With HSE06+rVV10 on r²SCAN+rVV10 geometries, we obtain for one Co atom on free-standing pristine monolayer h-BN (where it lands, in a periodic sheet of 72 atoms) a HOMO energy relative to the vacuum level on the atom's side of -3.94 eV and a LUMO energy referenced to vacuum at the atom-bearing face of -1.97 eV.
With r²SCAN ΔSCF on r²SCAN+rVV10 geometries, we obtain for a Ga atom (in C2H6Ga; bonded to 2 C, and to 2 O of the surface) of the adsorbed product of the step O-H* + GaMe3 → O-GaMe2* + CH4 on (101)-oriented α-cristobalite SiO2 with a single-silanol surface concentration of 4.9 × 10¹⁴ cm⁻² (coverage 0.61 per nm²) (remark: its lab check passed, but had no case like this; its calibration, in a metal, may not carry over; the product may have lower forms) a Ga 2p3/2 BE (vs. E_vac of the adsorbate-free surface, one-point calibration to experiment) of 1122.96 eV.